Simulation summary

When Ga2O3 (C2/m) is measured, the smallest direct gap is 4.9 eV (β, ARPES). beta-Ga2O3 (C2/m) was studied in PBE, where its calculated minimum vertical band gap equals 1.813 eV.

A 2D sheet of WSSe was studied in HSE06, where its calculated minimum vertical band gap equals 2.110 eV.